crystal; system; theory; remark; TS4 Gibbs free energy w.r.t. reactants at infinite separation (Si–F bond making, 25 °C) [kJ/mol]; ΔG(INT4) vs. separated reactants (adduct, 25 °C) [kJ/mol]; Gibbs free energy of the fifth transition state (Si–N bond cleavage) relative to the separated reactants at 25 °C [kJ/mol]; G(product complex) − G(separated reactants) at 25 °C [kJ/mol]
the aqueous cleavage of the Si-N bond of Si(NHSiH3)(NH2)2-NH2 (a cluster model of silicon nitride) by HF with H3O⁺; 3 further explicit waters, etchant at 1 mol/L, its parts already together, associative path; ωB97M-V/C-PCM//B3LYP-D4; this method missed its lab check; -72.6; -171.3; -139.5; -166.5